## Rb₂MgPaSe₄ [P2/m]
r2SCAN+rVV10 results
band centre from the valence band top (filled shells, Se 4p): -2.95 eV

## Cu₂InGaSe₄ [I-42m]
DFT-r2SCAN results
band centre from the valence band top (filled shells, Ga 4s): -7.88 eV
electrons per atom (filled shells, Ga 4p): 1.7
electrons per atom (filled shells, Se 4p): 4.6
band centre from the valence band top (filled shells, Se 4p): -3.82 eV

## K₂ZrI₂Cl₄ [I4/mmm]
r2SCAN+rVV10 results
band centre from the valence band top (filled shells, Cl 3p): -2.10 eV

## CsErNb₆Br₁₈ [P-31c]
r2SCAN+rVV10 results
band centre from the valence band top (filled shells, Br 4p): -3.77 eV

## Sr2SnAsP [P21/m]
r2SCAN+rVV10 results
band centre from the valence band top (filled shells, As 4p): -2.11 eV
electrons per atom (filled shells, P 3p): 4.6
band centre from the valence band top (filled shells, P 3p): -1.68 eV

## K2CaPaSe4 [P2/m]
r2SCAN+rVV10 results
band centre from the valence band top (filled shells, Se 4p): -2.80 eV

## Tl₂AuCl₄ [P4/mmm]
r2SCAN+rVV10 results
band centre from the valence band top (filled shells, Cl 3p): -3.06 eV

## BaLa2S4 [Cmcm]
r2SCAN+rVV10 results
band centre from the valence band top (filled shells, S 3p): -1.22 eV